DFT results

Compound; Case; Method; Remark; ¹¹⁵In nuclear quadrupole coupling constant (C_Q) [MHz]
amorphous indium-zinc oxide (2:1 In:Zn); "In atom (bonded to 6 O; to 5 O without the defect; 2.61 Å from the defect) at interstitial H (charge -1; as a hydroxyl; nearest metals In at 2.6 Å, In at 2.8 Å, In at 2.8 Å, In at 2.8 Å and In at 3.2 Å)"; HSE06 on r2SCAN geometries; "such values missed their lab check, which had only other elements; a learned potential made the glass; it may ionize in a larger cell; metals trap two of the electrons, and in HSE06 such forms are almost never as stable as charge +1; includes a lasting rearrangement of the glass"; 273